Calculated properties

orthorhombic IrBiS [Pca2$_1$] by r2SCAN meta-GGA => E$_{form}$ -0.34 eV/atom
Hg3ZnTe4 [R3m], (11-20) surface, 6.8 Å film by HSE06 hybrid DFT => calculated E$_g$ (direct) 1.607 eV
orthorhombic HgZn$_3$Se$_4$ [Pmn2$_1$] by HISS+SOC => calculated largest energy gap near the Fermi level 1.971 eV, calculated highest occupied to lowest unoccupied eigenvalue gap 1.971 eV, Voigt–Reuss–Hill shear modulus 27.51 GPa, E$_{Hill}$ 72.27 GPa, polycrystalline Poisson's ratio ν (Hill average) 0.314
RuB [P63/mmc], (10-10) surface, 7.4 Å film by SG4 => DOS near E$_F$ (about ±0.2 eV) 0.517 states/eV per atom
BaPt2CuGa4 [R-3m], (10-10) surface, 4.9 Å film by rev-vdW-DF2 (remark: doubtful) => DOS near E$_F$ (about ±0.2 eV) 0.417 states/eV per atom
trigonal Ti$_2$TaB$_6$ [P$\bar{3}$1m], V$_{Ti}^{0}$ defect, 54-atom cell by HSE06 hybrid DFT => DOS near E$_F$ (about ±0.4 eV) 0.154 states/eV per atom
Mg3Pr [Fm-3m] by mBEEF (remark: doubtful) => DOS near E$_F$ (about ±0.2 eV) 1.214 states/eV per atom, mean Fermi velocity ⟨v$_F$⟩ 1.705 10⁵ m/s, spin polarisation in the vicinity of the Fermi level 74.40 %
triclinic Hf$_6$C$_3$N$_2$O [P$\bar{1}$], V$_{Hf}^{0}$ defect (next to 3 C and 3 N), 36-atom cell, from the pure elements by optB88-vdW (remark: doubtful: it includes the strain energy of another functional's geometry) => formation enthalpy 4.51 eV
orthorhombic Cs$_2$ZrI$_3$Cl$_3$ [Fmm2], Te$_{Cl}$ defect (site 2 of 2), 16.7% Te by Hartree-Fock => total magnetization of the cell 1 μB, max. atomic spin moment m$_s$ 0.649 μB
monoclinic MgAg$_2$SiTe$_2$S$_2$ [C2] by DFT-LDA (remark: doubtful) => hole effective mass m$_h$* harmonically averaged over directions 0.406 m0
(100)-oriented tetragonal Ca$_2$Pd$_3$ surface [P4/mbm], 14.0 Å film by r2SCAN+rVV10+SOC => vacuum work function 3.23 eV
(001)-oriented monoclinic Co$_5$Pt$_2$ surface [C2/m], 17.1 Å film by DFT (PBEsol) => magnetic moment 1.37 Bohr magnetons per atom
cubic Nb$_3$Ir [Pm$\bar{3}$n], Li$_{Ir}$ defect, 1 in 8 by HISS => DOS near E$_F$ (about ±0.4 eV) 0.490 states/eV per atom
Sr2Cu2SSeF2 [P4mm] by HSE06 hybrid DFT => calculated largest energy gap near the Fermi level 2.670 eV, calculated highest occupied to lowest unoccupied eigenvalue gap 2.670 eV
triclinic Cu$_2$ZnSiSe$_4$ [P1] by rMS-RPBEl (remark: doubtful: it includes the strain energy of another functional's geometry) => E$_{form}$ -0.30 eV/atom
(001)-oriented monoclinic Nb$_2$V$_2$C$_3$ surface [C2/m], 14.9 Å film by SOGGA (remark: doubtful: it includes the strain energy of another functional's geometry) => surface energy 2.63 J/m2
orthorhombic Mn$_3$FeNi$_{12}$ [Cmmm], V$_{Ni}^{0}$ defect (site 3 of 5), 32-atom cell by r2SCAN meta-GGA => DOS near E$_F$ (about ±0.4 eV) 0.617 states/eV per atom, spin polarisation in the vicinity of the Fermi level -40.94 %, total magnetization of the cell 43.57 μB, max. atomic spin moment m$_s$ 3.720 μB
Zr3Ni4Ge2Si2 [Immm] by r2SCAN meta-GGA => B$_0$ 172 GPa
trigonal Zr$_4$SnSe$_5$Te$_5$ [P3m1], Sn$_{Te}^{0}$ defect (site 4 of 5), 45-atom cell by r2SCAN+D3(BJ) => DOS near E$_F$ (about ±0.4 eV) 0.308 states/eV per atom
tetragonal Ti$_4$Hf$_3$C$_3$N$_4$ [I4mm] by HISS => DOS near E$_F$ (about ±0.4 eV) 0.228 states/eV per atom
(100)-oriented tetragonal SnGeSi$_4$ surface [I$\bar{4}$m2], 8.0 Å film, hydrogen-capped by optB86b-vdW => calculated bandgap energy 0.92 eV
(11$\bar{2}$0)-oriented trigonal BaSc$_2$S$_3$ surface [P$\bar{3}$m1], 9.5 Å film by r2SCAN meta-GGA => surface energy 0.82 J/m2
TiMoCu [P4/nmm] by HSE06 hybrid DFT => DOS near E$_F$ (about ±0.4 eV) 0.398 states/eV per atom
tetragonal Ba$_3$LaAg$_4$ [P4/mmm] by r2SCAN meta-GGA => DOS near E$_F$ (about ±0.2 eV) 0.932 states/eV per atom